Computed values

nickel incorporated at one Al lattice site 4.7 Å beneath the Al-terminated (001) surface of CuAl2 (θ) by rev-vdW-DF2 (remark: this method missed its lab check on pure metals) -> formation energy of substitutional Ni with respect to elemental solid Al and ferromagnetic bulk Ni -0.03 eV
bilayer WSSe with the S–S interface (Se–W–S/S–W–Se) and AbA BcB stacking, sites lettered from the bottom, anions in capitals by HSE06 on r2SCAN+rVV10 geometries (remark: not checked against measurements) -> computed bandgap energy 1.65 eV
amorphous indium-zinc oxide (1:1 In:Zn), O atom (bonded to 3 In and 1 Zn; 3.81 Å from the defect) at an O vacancy (charge +2; the missing O was bonded to 3 In and 1 Zn; nearest metals Zn at 2.1 Å, In at 2.2 Å, In at 2.5 Å, In at 2.7 Å and Zn at 3.4 Å) by r²SCAN (remark: such values missed their lab check; a learned potential made the glass) -> ¹⁷O quadrupole coupling C_Q (eQV_zz/h) -2.00 MHz, asymmetry parameter of the nuclear quadrupole interaction 0.41
O-deficient t-Hf0.5Zr0.5O2 (P42/nmc) with 1.56% of O sites vacant and uncompensated, clamped to the polar phase's (111) plane at 0% biaxial strain, in its own lowest orientation, one quasi-random Hf16Zr16O63 cell by DFT-LDA (remark: not checked against measurements) -> min(a_pc, b_pc, c_pc) 5.014 angstrom, intermediate pseudocubic lattice parameter 5.014 angstrom, length of the longest pseudocubic cell edge 5.120 angstrom
Si, Ge_Si–C_i, charge +1, Cs symmetry by RPBE at r2SCAN's lattice -> minimum C-Si bond distance at the defect in the 64-site cell with one k-point 1.779 angstrom
β-Si3N4, Ti_Si–v_N, charge -2, spin 1/2, on the N site with 3 Si at a mean 1.74 Å, about Cs symmetry, nucleus: Ti with 3 N at 2.00 to 2.02 Å, part of the defect and with the most spin by HSE (remark: not checked against measurements) -> C_Q(⁴⁷Ti) 46.7 MHz, nuclear quadrupole coupling asymmetry η 0.22
an isolated pair of neutral H and Bi atoms, lowest electronic state found, classical scattering by the repulsive part of the potential, H striking Bi at rest, by laboratory energy by scalar-relativistic r2SCAN (remark: not checked against measurements) -> stopping cross section due to elastic nuclear collisions at 100 eV 1.28 eV Å², stopping cross section due to elastic nuclear collisions at 301 eV 1.87 eV Å², stopping cross section due to elastic nuclear collisions at 1005 eV 2.40 eV Å², stopping cross section due to elastic nuclear collisions at 3014 eV 2.61 eV Å²
indium vacancy with 2 incorporated hydrogen atoms near the interface of amorphous Al2O3 on amorphous In3GaZn2O8, 2.3 Å into the amorphous In3GaZn2O8 from interface 1 by r²SCAN (remark: one site in one model; the defect moves or rebonds away from this site; not checked against measurements) -> total binding energy with respect to 2 isolated H atoms (positive = stable), with the charge state held at +1 9.54 eV
SiO2(101) surface (α-cristobalite) bearing 4.9 OH/nm² as single silanols, reaction O-TaCl4* + GeH4 → O-TaHCl3* + GeH3Cl (ligand swap with a co-reactant; following O-H* + TaCl5 → O-TaCl4* + HCl; the grafted Ta is bonded to one O and one OH of the surface), 1.63 nm² cell by transition-state theory on HSE06-D3(BJ)//r2SCAN+rVV10 (remark: not checked against measurements; the products lie above the transition state) -> base-10 logarithm of the per-site rate (s⁻¹, per free site) of barrier crossing from the gas at 1 Torr and 100 °C -6.8, base-10 logarithm of the per-site rate (s⁻¹, per free site) of barrier crossing from the gas at 1 Torr and 200 °C -4.7, base-10 logarithm of the per-site rate (s⁻¹, per free site) of barrier crossing from the gas at 1 Torr and 300 °C -3.3, base-10 logarithm of the per-site rate (s⁻¹, per free site) of barrier crossing from the gas at 1 Torr and 400 °C -2.3, log10[k(100 °C)/s⁻¹], starting from the adsorbed state -2.0, log10[k(200 °C)/s⁻¹], starting from the adsorbed state 0.9
unmodified cobalt (0001), ordered monolayer of the amine C12H27N (R-NH2 → RNH2*, R = dodecyl), 3.81 molecules per nm², 1 per cell by rev-vdW-DF2 (remark: not checked against measurements; uncertain by about 0.2 μB) -> spin moment of the ferromagnetic slab after coating minus that before -0.2 μB per molecule
Ge_In + H near the interface of amorphous HfO2 on amorphous In2O3, 3.1 Å into the amorphous In2O3 from interface 1 by HSE (remark: one site in one model; not checked against measurements) -> E_b(H) at constant q = +2 (vs. free H atom, E_b > 0 means bound) 4.72 eV
gaseous RuHF2⁻, anion of: difluorohydridoruthenium by ωB97M-V//ωB97X-D3(BJ) -> spin multiplicity of the lowest electronic state 3